DFT results

wurtzite ZnSe in P63mc, No. 186 was studied in LDA, where its electron effective mass equals 0.09 electron masses. Measurements on ZnSe (F-43m) find an electron mass of 0.14 m_e (298 K). Within r2SCAN+D3(BJ), HfZr3Se12 in Cm (+1.5% uniaxial strain along [010]) is found to have an electron effective mass of 0.41 electron masses. InAlSi2S6 in P312, No. 149 was studied in HSE03, where its electron effective mass equals 0.26 electron masses. C2H6Zn in P21/c, No. 14 (pressure: 2 GPa) was studied in HSE06+D3(BJ), where its electron effective mass equals 1.64 electron masses. Within MS1, CTe2 in Pbcn, No. 60 (pressure: 1 GPa) (remark: doubtful) is found to have an electron effective mass of 0.53 electron masses. TaYN2O in P3221, No. 154 was studied in r2SCAN, where its electron effective mass equals 0.51 electron masses. Within r2SCAN, AuCs2I3Br2 in P-1, No. 2 (remark: doubtful) is found to have an electron effective mass of 0.11 electron masses. C4O2Se4 in P21/c (-0.75% biaxial strain in the (010) plane) was studied in rVV10, where its electron effective mass equals 1.67 electron masses. CaPb2Br6 in R-3m was studied in r2SCAN+rVV10, where its electron effective mass equals 0.44 electron masses. Within r2SCAN, Ge4Sn2STe5 in P3m1, No. 156 is found to have an electron effective mass of 0.23 electron masses. Within rSCAN, LuAgRb2F6 in Fm-3m, No. 225 is found to have an electron effective mass of 0.53 electron masses. wurtzite-stannite ZnCu2GeS4 was studied in LDA, where its electron effective mass equals 0.13 electron masses. Within r2SCAN, Pb4Sn3S6Se in Cm is found to have an electron effective mass of 0.22 electron masses. Within rVV10, C2H6Se6 in P21/c, No. 14 ([010] axis strained uniaxially by -1%) is found to have an electron effective mass of 1.26 electron masses. Within LAK, HfGe2SiO8 in Cmmm is found to have an electron effective mass of 0.37 electron masses. KRhSe2 in R-3m (-2% uniaxial strain along [0001]) was studied in mBJ, where its electron effective mass equals 0.44 electron masses. Ca3PbS4 in Cmmm, No. 65 was studied in r2SCAN, where its electron effective mass equals 0.49 electron masses. Within MS-PBEl, GeHfO3 in Pm-3m, No. 221 (pressure: 3 GPa) is found to have an electron effective mass of 0.28 electron masses. Within AM05, InPbCsBr5Cl in P1, No. 1 is found to have an electron effective mass of 1.02 electron masses. Within r2SCAN, PbCs2O2 in P-1, No. 2 is found to have an electron effective mass of 0.77 electron masses. HZn2PS5 in P-1 was studied in PBEsol (remark: doubtful), where its electron effective mass equals 1.77 electron masses. Within TPSS, Zr2SiGeO8 in I-4m2, No. 119 is found to have an electron effective mass of 0.88 electron masses. Within r2SCAN+rVV10+SOC, C6F4I2 in P21/c (+2% biaxial strain in the (001) plane) is found to have an electron effective mass of 0.75 electron masses. TiRuAl2 in F-43m (+1.5% biaxial strain in the (111) plane) was studied in LDA (remark: doubtful: the gap is so narrow that the bands may be inverted), where its electron effective mass equals 0.37 electron masses. PtZrS4 in P2/m, No. 10 (-1% (100) biaxial strain) was studied in rev-vdW-DF2, where its electron effective mass equals 0.42 electron masses. Within r2SCAN, AlSr3O4F in I4/mcm, No. 140 is found to have an electron effective mass of 0.42 electron masses. Within rev-vdW-DF2, CrW3O12 in Cm, No. 8 (remark: doubtful: the cells may differ in a second way, such as a distortion that only some of them made, so their differences needn't come from the stated change) is found to have an electron effective mass of 0.86 electron masses. Within PBEsol+U, ScAuSe2 in P3m1, No. 156 (cell parameters taken from AgScSe2) is found to have an electron effective mass of 0.14 electron masses. Within optB88-vdW, BaSr2MgTe4 in P2/m (remark: doubtful) is found to have an electron effective mass of 0.18 electron masses. NbCuO3 in C2/m, No. 12 ([001] axis strained uniaxially by +1%) was studied in PBEsol (remark: doubtful), where its electron effective mass equals 1.98 electron masses. Within HSE06+D3, GaIn2Se2S in P3m1, No. 156 (pressure: 0.5 GPa) is found to have an electron effective mass of 0.15 electron masses. Within r2SCAN, Ge5S2SeTe2 in I4mm, No. 107 is found to have an electron effective mass of 0.17 electron masses.